DFT results

1. trigonal HgSSeZn (P3m1), (11-20)-oriented surface, 6.1-Å-thick slab: RPBE ionization potential 5.76 eV
2. epsilon-AuSn2: DFT-LDA calculated band gap 0.00 eV [experiment: band gap = 0 eV (a metal, no gap)]